Pd9Ni2Te (space group P4/mmm), Mn replacing Pd (Mn(Pd)) (site 2 of 4), sublattice concentration 1/18 by DFT-r2SCAN (remark: doubtful: the cells may be in different spin or electronic states, so their differences needn't come from the stated change) → a 3.907 Å, c-axis length 11.75 Å, avg. dopant–NN distance (12 neighbors) 2.716 Å, ΔV/V (per-atom volumes) 0.306 %
A15 Nb3Al (space group Pm-3n), Au substituting for Nb, 1 in 24 by DFT-r2SCAN → a 5.178 Å, avg. dopant–NN distance (14 neighbors) 3.033 Å, ΔV/V (per-atom volumes) -0.264 %
V3S4 (space group P6_3/m), Ti replacing vanadium (Ti(V)), sublattice concentration 1/12 by DFT-r2SCAN → a 9.130 Å, c-axis length 3.258 Å, avg. dopant–NN distance (8 neighbors) 2.558 Å, ΔV/V (per-atom volumes) 1.369 %
K2MoO3S (space group C2/m) by DFT-HSE06 → a 13.04 Å, b-axis length 6.209 Å, c-axis length 7.757 Å
Li2H6PtO6 (space group P-3), Pb replacing Li (Pb(Li)), sublattice concentration 1/6 by r2SCAN+D3(BJ) → a 5.573 Å, c-axis length 4.477 Å, avg. dopant–NN distance (6 neighbors) 2.453 Å, ΔV/V (per-atom volumes) 12.47 %
Y2Ru3Ge5 (space group C2/c) by DFT-r2SCAN → a 13.68 Å, b-axis length 9.823 Å, c-axis length 5.753 Å
CrB-type TaB, Zr replacing Ta (Zr(Ta)), sublattice concentration 1/14 by DFT-r2SCAN → a 3.289 Å, b-axis length 8.733 Å, c-axis length 3.163 Å, avg. dopant–NN distance (7 neighbors) 2.467 Å, ΔV/V (per-atom volumes) 1.166 %
kyanite (Al2SiO5) (space group P-1), Ag substituting for Al (site 4 of 4), 1 in 8 by DFT-HSE06 → a 5.665 Å, b-axis length 7.206 Å, c-axis length 7.956 Å, avg. dopant–NN distance (6 neighbors) 2.096 Å, ΔV/V (per-atom volumes) 4.074 %